Computed values

RbMn2SbTe (space group I4mm); HSE06 hybrid DFT; calculated band gap 1.46 eV
Li3NbO4 (space group I-42m); HSE06 hybrid DFT; calculated band gap 6.98 eV
Tl3PS4 (space group P-1); an optimally tuned hybrid with spin-orbit coupling; calculated band gap 2.80 eV; vs measured: Tl3PS4 (Pnma): band gap = 2.2 eV (from P K emission and absorption edges, error 0.3 eV, X-ray emission and absorption)
SrBiO3 (space group R-3); HSE06 hybrid DFT; calculated band gap 1.50 eV
NaMo2O4 (space group P-1); DD-r2SCANH with spin-orbit coupling; calculated band gap 1.04 eV
Co3MnF12 (space group C2/c); r2SCAN+U; calculated band gap 0.90 eV
NaBaSb (space group P63/mmc); HSEsol; calculated band gap 0.69 eV
BaB2O4 (space group P212121); DD-r2SCANH with spin-orbit coupling; calculated band gap 8.90 eV; vs measured: BaB2O4 (β, R3c): band gap = 6.2 eV (single crystal, 298 K, direct)